Calculated properties

* CH₃CH₂OH adsorbed on the Mo(110) surface with 2.3 preadsorbed acetylacetonate ligands per nm², 1.75 nm² cell, acac: acetylacetonate: rev-vdW-DF2 (remark: this method missed its lab check on clean surfaces; the layer has a lower arrangement that the search missed; the clean surface's cell may differ in width) change in adsorption energy from the clean surface (positive if weaker) 0.00 eV
* CH₂CHCCCHCHC* → CHCHCCCHCHC* + H* on Ir(100): rev-vdW-DF2 (remark: this method missed its lab check) activation barrier from the adsorbed reactant 0.33 eV
* gaseous YOF, name: fluorooxoyttrium: binary-encounter-Bethe (BEB) theory on G0W0 levels//ωB97X-D3(BJ) (remark: not checked against measurements) electron-impact ionization rate coefficient (Maxwellian electrons, kT = 2 eV) 4e-16 m³/s, electron-impact ionization rate coefficient (Maxwellian electrons, kT = 3 eV) 2.7e-15 m³/s, electron-impact ionization rate coefficient (Maxwellian electrons, kT = 5 eV) 1.4e-14 m³/s, electron-impact ionization rate coefficient (Maxwellian electrons, kT = 10 eV) 6.4e-14 m³/s
* amorphous SiO₂ slab bearing 1.4 free OH groups per square nanometer, one impact of a neutral 25 eV H atom, incidence along the surface normal, impact parameter 0.34 Å with respect to O at 0.6 Å depth and 1.46 Å with respect to Si at 1.2 Å depth, surface temperature 0 K, depth counted downward from the top host atom: r²SCAN molecular dynamics (remark: the slab is thin for this impact; one trajectory, not a mean; a learned potential made the glass) depth of the projectile (at 5.2 fs) 0.42 Å, depth of the projectile (at 6.2 fs) 0.49 Å, depth of the projectile (at 15.8 fs) 1.17 Å, depth of the projectile (at 26.4 fs) 3.77 Å, depth of the projectile (at 37.8 fs) 8.43 Å, depth of the projectile (at 48 fs) 12.24 Å
* bulk YF3 in Pnma, etch reaction YF3(s) + 2 HI(g) → YFI2(g) + 2 HF(g): RPBE//r²SCAN+rVV10 (remark: only r2SCAN+rVV10 has a lab check's verdict) overall reaction energy per atom removed 2.87 eV
* clean β-Si₃N₄ (0001) surface after reconstruction, one impact of a neutral 25 eV N atom, normal incidence, impact line 1.78 Å from a N atom 0.8 Å below the top and 0.46 Å from a Si atom 1.9 Å below the top, slab at 0 K, at peak force on the projectile: r²SCAN+rVV10 on r²SCAN geometries (remark: not checked against measurements; one trajectory, not a mean) potential energy (relative to the slab at rest and the projectile far away) 15.94 eV
* wurtzite aluminum nitride in P6₃mc, substitutional Si on the Al site complexed with substitutional Zn on the Al site (SiAl–ZnAl), global-minimum configuration found for each charge state: DD-r²SCAN (remark: not checked against measurements) relaxation volume (charge +1, Fermi level at the valence band top) 0.6 Å³, relaxation volume (charge +1, Fermi level at the conduction band bottom) 7.7 Å³, slope of the formation energy with tensile biaxial strain in the (001) plane (charge +1, Fermi level at the valence band top) 47 meV/%, slope of the formation energy with tensile strain under uniaxial stress along [100] (charge +1, Fermi level at the valence band top, minimum over orientations) 11 meV/%, slope of the formation energy with tensile strain under uniaxial stress along [100] (charge +1, Fermi level at the valence band top, maximum over orientations) 21 meV/%
* H₂O adsorbed at Ru(10-15) with 2.4 nm⁻² of pre-adsorbed Me-amd, 1.69 nm² cell, Me-amd: N,N'-dimethylacetamidinate: rev-vdW-DF2 (remark: this method missed its lab check on clean surfaces) adsorption energy (negative if bound) -0.64 eV